DFT results

At the RPBE-D3//r2SCAN+rVV10 level, Si(OEt)4 adsorbed on amorphous SiO2 with 4.1 OH per nm² (coverage 0.69 per nm², intact) (remark: the same calculation in r2SCAN+rVV10 missed its lab check; one small patch, and a learned potential made the glass; the surface is metastable, as it has a lower form) shows an adsorption energy, defined as E(adsorbate/surface) − E(surface) − E(free adsorbate) of -1.46 eV.